Computed values

GeSiO₄ in P2₁, under 12 GPa pressure by HSE06@PBE → calculated band gap 5.99 eV